We ran optB88-vdW//rev-vdW-DF2 on TaH* + * → Ta* + H* on Si-terminated TaSi2(10-12), with * a surface site (remark: this method puts whole depositions too far uphill; the surface itself rearranges) and found that its reaction energy (each species adsorbed separately) is 0.30 eV. We ran r²SCAN+rVV10 on the etch step (*Si)SiCl3 + HCl(g) → *SiH + SiCl4(g) (HCl breaking the last Si-Si back bond; once the site has reacted with 2 Cl2) on Si0.5Ge0.5(100) 2×1 with a single Cl bonded to each dimer atom (1.22 nm² cell) (remark: this method missed its lab check on barriers; a barrierless path may exist; a higher saddle may lie on the way; includes the strain of a crowded layer; one random arrangement of the alloy; other bonds change too; the saddle covers only a later part of the step) and found that its activation barrier (from the start of the path) is 0.90 eV and its transition-state energy (relative to the separated reactants) is -0.29 eV. When the reaction Si-O + HF → Si-F + H-O of one molecule with one Si-O bond in glassy phosphosilicate network of composition Si32P4O74 with 0.125 P atoms per Si (at one 1.62 Å bond picked for a low transition state, with the attacked Si bonded to 4 O, and the leaving O to 2 Si at an angle of 132° to the bond) is calculated with rev-vdW-DF2 on r²SCAN+rVV10 geometries (remark: barely checked against measurements; the glass is a bond-switching model; probably about 0.2 eV too low, to judge by coupled cluster on molecules), the transition-state energy (relative to the free gas and the empty glass) is 0.51 eV and the activation barrier (from the molecule's lowest state beside the bond) is 1.06 eV. When the gas-phase electron-impact dissociative ionization POBr3 + e⁻ → Br⁺ + POBr2 + 2e⁻ is calculated with B2GP-PLYP-D3(BJ)//ωB97X-D3(BJ) (remark: not checked against measurements), the thermochemical threshold energy at 0 K is 14.45 eV. We ran PBEsol on orthorhombic ZrIr [Cmcm] (r2SCAN structure, axes a < c < b) and found that its product ρλ of resistivity and mean free path (constant mean free path, along a) is 9.72 ×10⁻¹⁶ Ω m², its product ρλ of resistivity and mean free path (constant mean free path, along b) is 42.8 ×10⁻¹⁶ Ω m², its product ρλ of resistivity and mean free path (constant mean free path, along c) is 20.1 ×10⁻¹⁶ Ω m² and its product ρλ of resistivity and mean free path (constant mean free path, from the conductivity's mean over directions) is 17.0 ×10⁻¹⁶ Ω m². We ran HSE06 ΔSCF on r²SCAN+rVV10 geometries on a Cl atom (in C3H7Cl2HfO; bonded to Hf; accepting an H bond from O; one of 2 alike) of the adsorbed product of the step O-HfCl3* + iPrOH → O-HfCl2(OiPr)* + HCl (earlier: HfCl4 binds at O-H and loses Cl as HCl) on (101) surface of α-cristobalite SiO2 with a single-silanol density of 4.9 nm⁻² (coverage 0.61 per nm²) (remark: its lab check passed, but had no case like this; the product may have lower forms) and found that its core-level Cl 2p3/2 binding energy (from the vacuum level of the adsorbate-free surface, calibrated to one measured line) is 204.78 eV. We ran harmonic transition-state theory on optB88-vdW//rev-vdW-DF2 on COH* ⟶ CO* + H* at the Si-terminated (011) facet of IrSi (lattice constants b < a < c) (remark: the same calculation in rev-vdW-DF2 missed its lab check on barriers) and found that its log10 of the forward rate constant in s⁻¹ (200 °C) is 6.7, its log10 of the forward rate constant in s⁻¹ (300 °C) is 7.8, its log10 of the forward rate constant in s⁻¹ (400 °C) is 8.5 and its log10 of the backward rate constant in s⁻¹ (300 °C, per site at unit coverages) is -2.3. When Mg-doped polar orthorhombic HfO2 (Pca2₁) with Mg on 3.12% of cation sites and charge-compensating vacancies on 1.56% of O sites ((111) film at 0% biaxial strain, one quasi-random Hf31MgO63 cell) is calculated with HSE06 on r²SCAN+rVV10 geometries (remark: not checked against measurements), the theoretical band gap (counting any defect levels) is 5.37 eV. We ran r²SCAN+rVV10 on t-phase Hf0.5Zr0.5O2 (P42/nmc) with 3.12% Be (cation-site basis) and 1.56% compensating O vacancies (O-site basis) (clamped to the polar phase's (001) plane at 0% biaxial strain, in its own lowest orientation, one quasi-random Zr16Hf15BeO63 cell) (remark: the tetragonal cell is distorted, and is tetragonal only on average) and found that its density is 7.993 g/cm³ and its effective polar phonon frequency is 244 cm-1. We ran harmonic transition-state theory on RPBE//rev-vdW-DF2 on the reaction Ir(MeCp)(chd)* → Ir(cyclo[C(CH2)CHCHCHCH])(chd)* + H* on Ir(111) precovered with 5.6 NH per nm² (1.61 nm² cell, chd: 1,3-cyclohexadiene) (remark: the layer has a lower arrangement that the search missed; the barrier may be too high, as the path starts above the reactants' lowest state; the search may have missed a lower arrangement of the layer; may be too fast, as any rise to the separated fragments isn't counted) and found that its log10 of the reaction probability per collision from the gas (300 °C, if the layer doesn't block it) is -19.5. When C on O's site in MgO [Fm-3m] (charge 0, spin 1, about D3d symmetry, nucleus: O with 6 Mg at 2.08 to 2.11 Å, 3.03 Å from the atom with the most spin, mean of 6 alike) is calculated with PBEsol on HSE06 geometries, the isotropic ¹⁷O hyperfine coupling a is -0.23 MHz, the axial ¹⁷O hyperfine coupling b (A∥ = a + 2b) is -1.17 MHz, the quadrupole coupling eQVzz/h of ¹⁷O is 0.47 MHz and the net spin on the atom (in its Voronoi cell) is 0.011 electrons. When the decomposition of surface-bound MoO3 to surface-bound MoO2 and oxygen adatom on Mo(111) is calculated with harmonic transition-state theory on optB88-vdW//rev-vdW-DF2 (remark: the same calculation in rev-vdW-DF2 missed its lab check on barriers), the log10 of the forward rate constant in s⁻¹ (200 °C) is 4.8, the log10 of the forward rate constant in s⁻¹ (300 °C) is 6.2, the log10 of the forward rate constant in s⁻¹ (400 °C) is 7.3, the log10 of the backward rate constant in s⁻¹ (300 °C, per site at unit coverages) is 9.3 and the log10 of the reaction probability per collision from the gas (300 °C) is 0.0. We ran BEEF-vdW on rev-vdW-DF2 geometries on an ordered monolayer of the thiol C6H6S (R-SH → RS* + ½ H2, R = phenyl) on bare (111)-oriented platinum surface (3.75 molecules per nm², 1 per cell) (remark: not checked against measurements) and found that its reaction energy per molecule (from the uncoated surface and the gas, negative if favourable) is -1.22 eV and its work function of the uncoated surface is 5.93 eV. When the reaction OH* + PhSH → SPh* + H2O (PhSH = benzenethiol) on amorphous Al2O3 with 7.2 OH per nm² (1.11 nm² cell) is calculated with ωB97M-V//r²SCAN+rVV10 (remark: not checked against measurements; one patch of a glass that a learned potential made; the slab has a lower form), the reaction energy (from the separated reactants to the adsorbed products) is -0.54 eV, the reaction energy (from the separated reactants to the separated products) is -0.07 eV, the reaction energy (from the separated reactants to the separated products, with the surface annealed) is -0.22 eV and the desorption energy of the gaseous product is 0.47 eV. When the gas-phase ion-pair formation e⁻ + PHEt → PEt⁺ + H⁻ + e⁻ is calculated with PBE0-D3(BJ)//ωB97X-D3(BJ) (remark: not checked against measurements), the thermochemical threshold energy at 0 K is 10.60 eV. When the transition state of the gas-phase reaction MoOCl4 + SiF(OH)(OSiH3)2 → Mo(OSiF(OSiH3)2)(OH)Cl4 (singlet path; second reactant: a molecular model of a silanol beside a fluoride; surface modeled: silica) is calculated with ωB97X-V, the H-O distance (breaking bond) is 1.35 Å, the H-O Mayer bond order (breaking bond) is 0.27, the Mo-O distance (forming bond) is 2.08 Å, the Mo-O Mayer bond order (forming bond) is 0.57, the H-O distance (forming bond) is 1.12 Å and the H-O Mayer bond order (forming bond) is 0.61. We ran rev-vdW-DF2 on the band of the Si-N stretch of NH2 bonded to Si (mixed with the motion of the slab's own bonds; 4 modes per cell) at the reacting site before the step N-H* + MoF6 → N-MoF5* + HF on β-Si3N4(0001) with 6.0 NH2 and 6.0 NH per nm² (1.5 nm² cell) (remark: not checked against measurements) and found that its infrared intensity (per cell, field normal to the surface) is 81 km/mol. We ran HSE06 (partly with r²SCAN force constants) + T-matrix on an Al substitutional on C in 4H-SiC [P63mc] (4H polytype, hexagonal (h) C site, charge -1) (remark: not checked against measurements; the defect's scattering is probably a little low; a weak resonance can come from the cell's size; from a small supercell, whose images affect the defect strongly) and found that its resonant phonon-scattering frequency is 5.9 THz. When Nb substitutional at the Se site of freestanding single-layer 2H-WSe2 is calculated with HSE06 (remark: such values missed their lab check), the transition level above valence band (+1/0) is 0.78 eV, the transition level below conduction band (+1/0) is 1.29 eV and the transition level relative to the vacuum level (+1/0) is -4.69 eV. When a defect pair of a substitutional Al dopant and an interstitial H atom in diamond cubic Si (in its lowest form at each charge) is calculated with HSE06, the change in formation energy at a hydrostatic volume change of -1.5% (charge 0) is 111 meV, the change in formation energy at a hydrostatic volume change of +1.5% (charge 0) is -112 meV, the change in formation energy at -2% biaxial strain in the (001) plane in the most favourable orientation (charge 0) is 157 meV, the change in formation energy at -1% strain under uniaxial stress along [110] in the most favourable orientation (charge 0) is 32 meV and the change in formation energy at +1% strain under uniaxial stress along [110] in the most favourable orientation (charge 0) is -56 meV. We ran r²SCAN+rVV10 on a free-standing (-101) film of 8 cation layers cut from monoclinic (P21/c) Hf0.5Zr0.5O2 (Hf and Zr in alternate planes, bare) (remark: this method missed its lab check) and found that its change from the bulk in the spacing between cation layers 1 and 2 (counted from the surface, mean of both faces) is -12.4 %, its change from the bulk in the spacing between cation layers 2 and 3 (counted from the surface, mean of both faces) is -5.7 %, its change from the bulk in the spacing between cation layers 3 and 4 (counted from the surface, mean of both faces) is 1.6 % and its change from the bulk in the spacing between cation layers 4 and 5 (counted from the surface, mean of both faces) is -3.5 %. We ran r²SCAN on V_In–3H complex near the interface of a-HfO2 on a-In3GaZn2O8 (3.2 Å into the amorphous In3GaZn2O8 from interface 1) (remark: one site in one model; includes a wider rearrangement of the stack; not checked against measurements) and found that its binding energy (positive if bound) relative to 3 free H atoms (charge 0 before and after) is 13.43 eV and its binding energy (positive if bound) relative to 3 free H atoms (Fermi level at the VBM of amorphous In3GaZn2O8) is 13.23 eV. We ran r²SCAN on C2/m β-Ga2O3 with 1.67% W substitution on the Ga sublattice (6.3×10²⁰ dopants/cm³) (periodic array of neutral dopants, site beside 6 O, at the undoped r2SCAN lattice, a competing form, site symmetry m) (remark: not checked against measurements) and found that its energy relative to the preferred form with site symmetry m is 0.86 eV, its mean nearest-neighbor distance of W is 2.034 Å, its shortest nearest-neighbor distance of W is 1.930 Å, its longest nearest-neighbor distance of W is 2.135 Å and its displacement of W from the lattice site is 0.02 Å. We ran PW6B95-D3(BJ)//ωB97X-D3(BJ) on the gas-phase oxidative addition MoCp2 + H2 → MoH2Cp2 (remark: the same calculation in ωB97M-V missed its lab check on activation energies) and found that its activation enthalpy at 298 K (from separated reactants, triplet path) is 80.4 kJ/mol.